Simulation summary

* InGaZnO4 (amorphous, low density, 4.75 g/cm³), H atom (of a hydroxyl; nearest O at 0.978 and 1.92 Å; its O has Zn at 2.02 Å (which has 4 O), Zn at 2.12 Å (4 O), In at 2.15 Å (5 O)) at interstitial H (charge +1; as a hydroxyl; nearest metals Zn at 2.3 Å, Zn at 2.4 Å, In at 2.6 Å, Zn at 2.7 Å and Ga at 2.9 Å): r2SCAN meta-GGA (remark: such values missed their lab check, which had only other elements; a learned potential made the glass) quadrupole coupling C_Q of ²H 0.255 MHz, field-gradient asymmetry η 0.08